| compound | symmetry | method | minimum direct energy gap less the fundamental gap with the dielectric-dependent hybrid DD-r²SCANH [eV] |
|---|---|---|---|
| ordered Mg0.5Cd0.5Te0.25Se0.75 | C2 | DD-r2SCANH with spin-orbit coupling | 0.00 |